Computed values

r2SCAN+SOC gives cubic AgSn2 (#225) (ε_biax = -1.6% in the (111) plane) a D(E) averaged from about 0.2 eV below to about 0.2 eV above EF of 0.430 states/eV per atom and a half-trace of the in-plane stress tensor (compression negative) of 1.132 GPa. DFT (LDA) predicts that orthorhombic Ti3MoSi2 (#65) (remark: doubtful: it includes the strain energy of another functional's geometry) has a formation energy from the elements of -0.61 eV per atom. HSE06+D3 predicts that Ga2TeS (P63mc) (+2.4% biaxial strain in the (0001) plane) has a min. optical phonon freq. at Γ (imag. as negative) of 16.66 cm^-1. PET-OMat-S (machine-learned potential) predicts that tetragonal CaRu2GeAs (#107) (ε_biax = +1% in the (100) plane) has a ΔE vs. the undeformed cell of 2.120 meV per atom and a half-trace of the in-plane stress tensor (compression negative) of 1.800 GPa.